{"formula": "β-tellurium dioxide", "sg": "Pbca", "case": "-1.5% biaxial strain parallel to (001)", "xc": "MACE-MPA-0+D3(BJ) (machine-learned potential)", "E_strain [meV/atom]": 2.050, "mean in-plane stress (negative in compression) [GPa]": -1.401}
{"formula": "CF-type monocalcium aluminate", "case": "(001) in-plane biaxial strain of +3%, no out-of-plane cell relaxation", "xc": "rigid-ion Morse (force field)", "E_strain [meV/atom]": 24.45, "mean in-plane stress (negative in compression) [GPa]": 12.85}
{"formula": "Cu4Al", "sg": "P2_13", "case": "(110) in-plane biaxial strain of +2%, no out-of-plane cell relaxation", "xc": "EAM (force field)", "E_strain [meV/atom]": 6.535, "mean in-plane stress (negative in compression) [GPa]": 3.858}
{"formula": "CsPrCdSe3", "sg": "Cmcm", "case": "(001) in-plane biaxial strain of -3%, no out-of-plane cell relaxation", "xc": "MACE-MPA-0 (machine-learned potential)", "E_strain [meV/atom]": 9.989, "mean in-plane stress (negative in compression) [GPa]": -1.636}
{"formula": "MnCo4Al5", "sg": "P4/mmm", "case": "+1.5% axial strain in the [100] direction", "xc": "PET-OMat-S (machine-learned potential)", "E_strain [meV/atom]": 1.373, "uniaxial stress (+ tensile, − compressive) [GPa]": 2.364}
{"formula": "Sr2SnO4 (strontium orthostannate)", "sg": "P2_1/c", "case": "-0.8% axial strain in the [010] direction", "xc": "PBEsol", "E_strain [meV/atom]": 0.443, "uniaxial stress (+ tensile, − compressive) [GPa]": -0.931}
{"formula": "Ru5Rh", "sg": "C2/m", "case": "+1.2% biaxial strain parallel to (001)", "xc": "SevenNet-0 (machine-learned potential)", "E_strain [meV/atom]": 1.991, "mean in-plane stress (negative in compression) [GPa]": 1.929}
{"formula": "Pb5SnSe6", "sg": "P-3m1", "case": "+1% biaxial strain parallel to (11-20)", "xc": "r2SCAN", "E_strain [meV/atom]": 1.719, "mean in-plane stress (negative in compression) [GPa]": 0.951}
{"formula": "AuBe5-type UNi5", "case": "+4.5% biaxial strain parallel to (111)", "xc": "BEEF-vdW", "E_strain [meV/atom]": 42.71, "mean in-plane stress (negative in compression) [GPa]": 10.81}
{"formula": "AuCuBr6", "sg": "R-3", "case": "-2% biaxial strain parallel to (0001)", "xc": "PBEsol", "E_strain [meV/atom]": 1.203, "mean in-plane stress (negative in compression) [GPa]": -0.345}
{"formula": "Ag", "sg": "Fm-3m", "case": "-1.5% biaxial strain in the (111) plane", "xc": "HSE06", "remark": "doubtful: the k-mesh, or the interpolation on it, may be too coarse", "E_strain [meV/atom]": 1.496, "mean in-plane stress (negative in compression) [GPa]": -1.641}
{"formula": "ZrS (zirconium monosulfide)", "sg": "P4/nmm", "case": "+2% strain along [100], no Poisson relaxation", "xc": "MACE-MPA-0 (machine-learned potential)", "E_strain [meV/atom]": 4.891, "uniaxial stress (+ tensile, − compressive) [GPa]": 4.192}
{"formula": "Hf3SiO", "sg": "Cmcm", "case": "applied [100]–[010] shear of +6.75%", "xc": "SevenNet-0 (machine-learned potential)", "E_strain [meV/atom]": 20.00, "shearing stress [GPa]": 6.088}
{"formula": "SrCaNi8Sn4", "sg": "I422", "case": "+0.8% biaxial strain parallel to (110)", "xc": "PET-OMat-S (machine-learned potential)", "E_strain [meV/atom]": 0.643, "mean in-plane stress (negative in compression) [GPa]": 0.765}
{"formula": "HfSi4C4Sn", "sg": "Cm", "case": "-3% biaxial strain parallel to (001)", "xc": "r2SCAN", "E_strain [meV/atom]": 25.47, "mean in-plane stress (negative in compression) [GPa]": -10.03}
{"formula": "YbCo2Ga2", "sg": "I4/mmm", "case": "-3% biaxial strain parallel to (001)", "xc": "r2SCAN+rVV10", "E_strain [meV/atom]": 10.24, "mean in-plane stress (negative in compression) [GPa]": -3.431}
{"formula": "Au2Ag6Bi", "sg": "Immm", "case": "+1.5% shear strain between [100] and [001]", "xc": "HSE06", "E_strain [meV/atom]": 0.531, "shearing stress [GPa]": 0.585}
{"formula": "Au3Ni4In2", "sg": "C2/m", "case": "-2% biaxial strain parallel to (001)", "xc": "PET-OMAD-S (machine-learned potential)", "E_strain [meV/atom]": 8.545, "mean in-plane stress (negative in compression) [GPa]": -4.804}
{"formula": "WZ aluminum arsenide", "case": "-2% axial strain in the [0001] direction", "xc": "PET-MAD-S 1.6 (machine-learned potential)", "E_strain [meV/atom]": 4.100, "uniaxial stress (+ tensile, − compressive) [GPa]": -2.833}
{"formula": "Cd2Hg2ZnSe3S2", "sg": "Cm", "case": "+2% biaxial strain parallel to (100)", "xc": "r2SCAN", "E_strain [meV/atom]": 4.822, "mean in-plane stress (negative in compression) [GPa]": 1.535}
{"formula": "InAl2GaSb3As", "sg": "Pm", "case": "+2% biaxial strain parallel to (001)", "xc": "r2SCAN", "E_strain [meV/atom]": 7.656, "mean in-plane stress (negative in compression) [GPa]": 2.053}
{"formula": "TiVO4", "sg": "I4_1md", "case": "+2% axial strain in the [100] direction", "xc": "r2SCAN", "remark": "doubtful: the reference from which the result counts may be unsound", "E_strain [meV/atom]": 3.787}
{"formula": "Cu2ZnSnS4", "sg": "I-4", "case": "-3.6% uniaxial strain along [110]", "xc": "vdW-DF2", "E_strain [meV/atom]": 6.502, "uniaxial stress (+ tensile, − compressive) [GPa]": -2.549}
{"formula": "W2Si3C5", "sg": "Imm2", "case": "-3% uniaxial strain along [010]", "xc": "MACE-MPA-0 (machine-learned potential)", "E_strain [meV/atom]": 6.446, "uniaxial stress (+ tensile, − compressive) [GPa]": -5.988}